DFT results

Na2O (P-3m1) by r2SCAN -> calculated bandgap energy 1.1 eV
GaO (Immm, No. 71), at p = 2 GPa by PBEsol -> calculated bandgap energy 1.9 eV
NTa (P-62m, No. 189), at p = 6 GPa by PBEsol -> calculated bandgap energy 0.0 eV [measured: NTa (ε, hexagonal, P-62m) at ambient pressure: band gap 0 eV (a metal, no gap)]
GeMg2Pt2Si3Sr2 (C2, No. 5) by HSE06 -> calculated bandgap energy 0.0 eV
CaO3Sn (Cmcm, No. 63) by r2SCANh -> calculated bandgap energy 4.2 eV [measured: CaO3Sn (orthorhombic perovskite, Pnma): band gap 4.4 eV]
CdMgSeTe (R3m, No. 160) by SCAN -> calculated bandgap energy 1.4 eV
Nb3PtRh2 (P4/mmm, No. 123) by HSE12s -> calculated bandgap energy 0.0 eV
MgHg2ZnSe4 (R3m), +2.4% uniaxial strain along [0001], other dimensions held by HSE06 -> calculated bandgap energy 0.8 eV
FeV (Pm-3m), -3% biaxial strain in the (001) plane by r2SCAN+SOC (remark: doubtful) -> calculated bandgap energy 0.0 eV
AsCuGaPd4 (P4/mmm, No. 123) by optB88-vdW -> calculated bandgap energy 0.0 eV
MgCd6O7 (Imm2) by HSE06 -> calculated bandgap energy 1.3 eV
Ba2BrCClN2 (Cm, No. 8) by PBEsol -> calculated bandgap energy 4.0 eV